When neutral V_Sn (site 2 of 4) in Sn₄Ge₂STe₅ (P3m1) (periodic cell with 36 atoms) is calculated with HSE12s, the calculated maximum gap around the Fermi energy is 0.526 eV and the calculated ε(lowest unoccupied) − ε(highest occupied) is 0.000 eV.

When MgSc₂Pd₃ intermetallic (P3̄m1) is calculated with MACE-MPA-0 (machine-learned potential) (remark: without LO-TO splitting), the highest-frequency Γ mode without LO–TO splitting is 235 cm-1.